Calculated properties

Task: estimate the GGA-PBEsol result for tetragonal Y₄NbN₅ (space group I4, #79).
Answer: mean density of states in a window of roughly ±0.2 eV centred on E_F 0.272 states/eV per atom, Hill-averaged shear modulus G_H 130.7 GPa, VRH-averaged elastic modulus E 311.3 GPa, C11 405.1 GPa, C12 99.29 GPa and C13 73.91 GPa

Task: estimate the HSEsol result for the (11-20) surface of MgSc4AgZn2 (space group R-3m) (4.8 Å film).
Answer: mean density of states in a window of roughly ±0.2 eV centred on E_F 0.852 states/eV per atom

Task: estimate the HSE03 result for the (100) facet of orthorhombic Cu₅Sn (space group Cmmm, #65) (d_slab = 7.6 Å).
Answer: mean density of states in a window of roughly ±0.2 eV centred on E_F 0.243 states/eV per atom

Task: estimate the r²SCAN result for the (010) facet of orthorhombic ScSbTe (space group Pnma, #62) (d_slab = 6.1 Å).
Answer: mean density of states in a window of roughly ±0.2 eV centred on E_F 0.573 states/eV per atom